DFT results

We ran r2SCANh on trirutile O6Ta2V (under biaxial strain of +1% in the (100) plane) (remark: not the ground state) and found that its maximum atom-resolved spin moment is 2.525 μ_B.
We ran vdW-DF2 on the Ru-Ir-Co compound RuIr2Co2 in P-3m1 (parallel (FM) spin order) and found that its maximum atom-resolved spin moment is 1.698 μ_B.
When AgCuFe2O4 in P-6m2 is calculated with LDA+U, the maximum atom-resolved spin moment is 4.118 μ_B.
When KFeO3 (potassium iron oxide) in Pm-3m is calculated with hybrid DFT (HSE06), the maximum atom-resolved spin moment is 3.403 μ_B, the Hill-averaged Poisson ratio is 0.212, the polycrystalline P-wave velocity is 7.438 km/s, the speed of sound (shear waves, polycrystal) is 4.495 km/s and the Debye temperature derived from elastic moduli is 661.1 K.